{"formula": "O-covered Pd(111) at a coverage of 22.9 O atoms/nm², starting from the clean surface", "case": "reaction H2O(g) → O(surface) + H2(g), 0.79 nm² surface cell", "xc": "r²SCAN+rVV10", "remark": "this method missed its lab check; a rebuilt layer, which a real surface needn't reach; its electronic state is in doubt; r2SCAN+rVV10's magnetism here may be an artefact", "average reaction energy from zero to this coverage [eV]": 1.65}
{"formula": "initially bare Au(111), after adsorbing 1.1 O per nm²", "case": "reaction H2O(g) → O(surface) + H2(g), 0.87 nm² cell", "xc": "r²SCAN+rVV10", "remark": "this method missed its lab check", "average reaction energy from zero to this coverage [eV]": 2.28}
{"formula": "restructured fluorinated hexagonal-La2O3(0001) slab with F, after HF adsorption at 5.0 per nm²", "case": "reaction HF(g) → HF(surface, split or whole), 1.20 nm² surface cell", "xc": "rev-vdW-DF2//r²SCAN+rVV10", "remark": "not checked against measurements; a rebuilt layer, which a real surface needn't reach", "average reaction energy from zero to this coverage [eV]": -1.52, "mean differential reaction energy over the coverage step from 3.3 per nm² to this coverage [eV]": -1.82}
{"formula": "pristine m-WO3(001) after substitution of S for 3.7 O/nm²", "case": "reaction O(surface) + 1/2 S2(g) → S(surface) + 1/2 O2(g), 1.08 nm² surface cell", "xc": "HSE06//r²SCAN+rVV10", "remark": "not checked against measurements", "average reaction energy from zero to this coverage [eV]": 1.81}
{"formula": "Cl-covered 4H-SiC(11-20) (bare starting surface, 3.7 Cl nm⁻²)", "case": "reaction 1/2 Cl2(g) → Cl(surface), 1.07 nm² surface cell", "xc": "rev-vdW-DF2//r²SCAN+rVV10", "remark": "r2SCAN+rVV10 missed its lab check on metals", "average reaction energy from zero to this coverage [eV]": -2.16, "mean differential reaction energy over the coverage step from 1.9 per nm² to this coverage [eV]": -2.14}
{"formula": "Br-covered Mo(211) at a coverage of 12.4 Br atoms/nm², starting from the clean surface", "case": "reaction HBr(g) → Br(surface) + 1/2 H2(g), 0.97 nm² surface cell", "xc": "rev-vdW-DF2//r²SCAN+rVV10", "remark": "r2SCAN+rVV10 missed its lab check; a rebuilt layer, which a real surface needn't reach; r2SCAN+rVV10's magnetism here may be an artefact", "average reaction energy from zero to this coverage [eV]": -1.44}
{"formula": "reconstructed clean C54-TiSi2(001) after adsorption of 5.1 F per nm²", "case": "reaction HF(g) → F(surface) + 1/2 H2(g), 1.57 nm² surface cell", "xc": "rev-vdW-DF2//r²SCAN+rVV10", "remark": "not checked against measurements; a rebuilt layer, which a real surface needn't reach", "average reaction energy from zero to this coverage [eV]": -1.74}
{"formula": "F-covered W(100) at a coverage of 15.0 F atoms/nm², starting from the clean surface", "case": "reaction F(g) → F(surface), 0.80 nm² surface cell", "xc": "RPBE//r²SCAN+rVV10", "remark": "r2SCAN+rVV10 missed its lab check; r2SCAN+rVV10's magnetism here may be an artefact", "average reaction energy from zero to this coverage [eV]": -4.77}
{"formula": "Cl adsorbed on clean In0.5Ga0.5As(110), coverage 2.7 nm⁻²", "case": "reaction 1/2 Cl2(g) → Cl(surface), 1.46 nm² surface cell", "xc": "r²SCAN+rVV10", "remark": "this method missed its lab check on metals; a rebuilt layer, which a real surface needn't reach; the alloy is an ordered stand-in", "average reaction energy from zero to this coverage [eV]": -2.03, "mean differential reaction energy over the coverage step from 1.4 per nm² to this coverage [eV]": -2.27}
{"formula": "hydroxylated rutile-phase SnO2(110) with 4.7 and 4.7 nm⁻² of terminal and bridging OH respectively, after substituting Br for 7.0 nm⁻² of OH", "case": "reaction OH(surface) + HBr(g) → Br(surface) + H2O(g), 1.29 nm² surface cell", "xc": "r²SCAN+rVV10", "remark": "not checked against measurements; sensitive to the slab's thickness", "average reaction energy from zero to this coverage [eV]": -0.14, "mean differential reaction energy over the coverage step from 4.7 per nm² to this coverage [eV]": 0.14}
{"formula": "hydroxylated MgO(111) (13.1 bridging OH/nm²) after OH → F exchange at 13.1 sites per nm²", "case": "reaction OH(surface) + HF(g) → F(surface) + H2O(g), 0.92 nm² surface cell", "xc": "r²SCAN+rVV10", "remark": "not checked against measurements", "average reaction energy from zero to this coverage [eV]": -0.68, "mean differential reaction energy over the coverage step from 9.8 per nm² to this coverage [eV]": -0.44}
{"formula": "initially bare rutile-phase GeO2(110) with O replaced by F (2 F per O) at an areal density of 2.8 O nm⁻²", "case": "reaction O(surface) + F2(g) → 2 F(surface) + 1/2 O2(g), 1.07 nm² surface cell", "xc": "RPBE//r²SCAN+rVV10", "remark": "not checked against measurements; sensitive to the slab's thickness", "average reaction energy from zero to this coverage [eV]": -3.97}
{"formula": "S-covered Rh(111) at a coverage of 16.1 S atoms/nm², starting from the clean surface", "case": "reaction H2S(g) → S(surface) + H2(g), 0.75 nm² surface cell", "xc": "rev-vdW-DF2//r²SCAN+rVV10", "remark": "r2SCAN+rVV10 missed its lab check; a rebuilt layer, which a real surface needn't reach; r2SCAN+rVV10's magnetism here may be an artefact", "average reaction energy from zero to this coverage [eV]": -1.20}
{"formula": "S-covered Ag(111) at a coverage of 10.4 S atoms/nm², starting from the clean surface", "case": "reaction S(g) → S(surface), 0.86 nm² surface cell", "xc": "r²SCAN+rVV10", "remark": "this method missed its lab check; a rebuilt layer, which a real surface needn't reach", "average reaction energy from zero to this coverage [eV]": -3.65}
{"formula": "α-quartz SiO2(0001) with 9.7 F per nm², after replacing 4.2 O per nm² by 2 F each", "case": "reaction O(surface) + F2(g) → 2 F(surface) + 1/2 O2(g), 1.44 nm² cell", "xc": "HSE06//r²SCAN+rVV10", "remark": "not checked against measurements", "average reaction energy from zero to this coverage [eV]": -3.91}
{"formula": "H/c-TaN(100) (cubic phase) with 2.6 H atoms nm⁻² adsorbed on the originally clean surface", "case": "reaction 1/2 H2(g) → H(surface), 0.77 nm² surface cell", "xc": "rev-vdW-DF2//r²SCAN+rVV10", "remark": "not checked against measurements; r2SCAN+rVV10's magnetism here may be an artefact; the starting surface has a lower form", "average reaction energy from zero to this coverage [eV]": -0.31, "mean differential reaction energy over the coverage step from 1.3 per nm² to this coverage [eV]": -0.29}
{"formula": "3.6 O atoms nm⁻² on initially bare CoSi2(111) ending in a Si-Co-Si trilayer", "case": "reaction H2O(g) → O(surface) + H2(g), 1.10 nm² surface cell", "xc": "r²SCAN+rVV10", "remark": "not checked against measurements; a rebuilt layer, which a real surface needn't reach", "average reaction energy from zero to this coverage [eV]": -1.20}
{"formula": "Br adsorbed on clean InP(110), coverage 16.3 nm⁻²", "case": "reaction 1/2 Br2(g) → Br(surface), 1.47 nm² surface cell", "xc": "rev-vdW-DF2//r²SCAN+rVV10", "remark": "r2SCAN+rVV10 missed its lab check on metals; a lower structure may exist; a rebuilt layer, which a real surface needn't reach", "average reaction energy from zero to this coverage [eV]": -1.16, "mean differential reaction energy over the coverage step from 12.2 per nm² to this coverage [eV]": -0.80}
{"formula": "initially bare Ge(100), with buckled dimers (p(2×2)), after adsorbing 1.6 I per nm²", "case": "reaction I(g) → I(surface), 1.28 nm² cell", "xc": "HSE06//r²SCAN+rVV10", "remark": "r2SCAN+rVV10 missed its lab check on metals", "average reaction energy from zero to this coverage [eV]": -2.52}
{"formula": "Si(100)-(2×1) passivated with one H per dimer atom (two per dimer) at an adsorbed HF coverage of 3.4 per nm²", "case": "reaction HF(g) → HF(surface, split or whole), 1.18 nm² surface cell", "xc": "HSE06//r²SCAN+rVV10", "remark": "r2SCAN+rVV10 missed its lab check on metals; a rebuilt layer, which a real surface needn't reach", "mean differential reaction energy over the coverage step from 2.5 per nm² to this coverage [eV]": -0.96}
{"formula": "Cl adsorbed on clean AlN(10-10), coverage 13.0 nm⁻²", "case": "reaction 1/2 Cl2(g) → Cl(surface), 0.93 nm² surface cell", "xc": "RPBE//r²SCAN+rVV10", "remark": "not checked against measurements; a rebuilt layer, which a real surface needn't reach", "average reaction energy from zero to this coverage [eV]": -0.96, "mean differential reaction energy over the coverage step from 8.6 per nm² to this coverage [eV]": 0.03}
{"formula": "α-Al2O3(1-102) (initially bare) after replacement of 6.6 O/nm² with 2 F per O", "case": "reaction O(surface) + F2(g) → 2 F(surface) + 1/2 O2(g), 1.22 nm² surface cell", "xc": "r²SCAN+rVV10", "remark": "not checked against measurements; a rebuilt layer, which a real surface needn't reach", "average reaction energy from zero to this coverage [eV]": -5.39}
{"formula": "S-covered Ir(100) at a coverage of 0.9 S atoms/nm², starting from the clean surface", "case": "reaction H2S(g) → S(surface) + H2(g), 1.18 nm² surface cell", "xc": "r²SCAN+rVV10", "remark": "this method missed its lab check", "average reaction energy from zero to this coverage [eV]": -3.00}
{"formula": "initially bare Ru(0001), after adsorbing 11.9 I per nm²", "case": "reaction I(g) → I(surface), 0.76 nm² cell", "xc": "RPBE//r²SCAN+rVV10", "remark": "r2SCAN+rVV10 missed its lab check; a rebuilt layer, which a real surface needn't reach", "average reaction energy from zero to this coverage [eV]": -1.50}